First-principles data

1. CsCdBr3 (space group P63/mmc), In on Cd's site: r2SCAN+rVV10 with HSE06 band edges (remark: further charges may be stable) ε(+/-) − Ev 2.69 eV, Ec − ε(+/-) 1.43 eV
2. chalcopyrite Ga2SbAs, C replacing As (C_As): r2SCAN+rVV10 with HSE06 band edges ε(0/-) − Ev 0.01 eV, Ec − ε(0/-) 1.05 eV
3. Mg2Si2AsP3 (space group C2), Pm on Mg's site: r2SCAN with HSE06 band edges (remark: 4f levels left out) ε(+/0) − Ev 1.89 eV, Ec − ε(+/0) 0.05 eV
4. orthorhombic bismuth sulfide, H interstitial (H_i): r2SCAN+rVV10 with HSE06 band edges ε(+/-) − Ev 1.71 eV, Ec − ε(+/-) 0.28 eV
5. schafarzikite-type MgSb2O4, N replacing O (N_O), site 8g at 0.18 0.68 0.25: DFT-HSE06 ε(0/-) − Ev 1.16 eV, Ec − ε(0/-) 2.26 eV
6. rutile SnO2 (space group P42/mnm), Nb on Sn's site next to a vacancy of O: DFT-HSE06 (remark: at or just beyond a band edge in HSE06) ε(+/0) − Ev 3.18 eV, Ec − ε(+/0) -0.34 eV
7. monoclinic ZrO2 (space group P21/c), Sr on Zr's site next to interstitial F: DFT-r2SCAN (remark: Sr_Zr–F_i(-1) can rearrange into a lower defect; the host may rearrange around Sr_Zr–F_i(-1); Sr_Zr–F_i can rearrange into a lower defect) ε(-/3-) − Ev 1.42 eV
8. gallium nitride (GaN), P replacing N paired with As replacing N (P_N–As_N): DFT-r2SCAN ε(2+/+) − Ev 0.34 eV, ε(+/0) − Ev 0.59 eV